Simulation summary

## hexagonal magnesium aluminum boride MgAl₂B₆ in #191, (101̄0) slab, slab thickness = 4.5 Å
MS-B86bl results
vacuum work function: 4.85 eV

## Zr₃C₂N, (101̄0)-oriented film, approximately 8 Å thick, {211} in cubic notation
TM results
vacuum work function: 4.06 eV

## ε-Ti₂N in #136, (110) slab, slab thickness = 3.5 Å
GGA-PBEsol results
vacuum work function: 3.77 eV

## Rh3NiGa2 in P-3m1, (11-20) surface, 4.2 Å film
r²SCAN+rVV10 results
vacuum work function: 4.90 eV

## Sr-Tl compound SrTl₃, (111)-oriented film, thickness of about 8 Å, with substitution of the outermost Sr by Ba
LDA+SOC results
vacuum work function: 3.04 eV

## tetragonal ruthenium copper oxide Ru₂CuO₆ in #136, (100) slab, slab thickness = 6.7 Å
HSE results
vacuum work function: 6.74 eV

## hexagonal Ca-Mg compound CaMg₃ in #194, (101̄1) slab, slab thickness = 15.7 Å
HISS results
vacuum work function: 3.49 eV

## orthorhombic titanium aluminum oxide Ti₂AlO₅ in #63, (001) slab, slab thickness = 9.7 Å
GGA-PBEsol results
vacuum work function: 3.10 eV